Computed values

Formula & Case & Theory & Remark & Result \\
\hline
amorphous Si$_3$N$_4$ with NH$_2$ and NH (rearranged configuration) & one impact of a neutral 5 eV Cl atom, incident along the normal, on a line that passes 1.12 Å from N 4.2 Å below the top and 0.41 Å from Si 5.2 Å below the top, slab at 0 K, depths below the host's highest atom, negative above it & r2SCAN molecular dynamics & one trajectory, not a mean; a learned potential made the glass & total kinetic energy of the slab atoms after 350.8 fs 1.17 eV \\
Si(100)-(2×1), with one F on each dimer atom & one impact of a neutral 25 eV Xe atom, incident along the normal, on a line that passes 1.31 Å from Si 2.5 Å below the top and 0.63 Å from Si 3.9 Å below the top, slab at 0 K, depths below the host's highest atom, negative above it & r2SCAN molecular dynamics & one trajectory, not a mean & total kinetic energy of the slab atoms after 675.1 fs 3.53 eV \\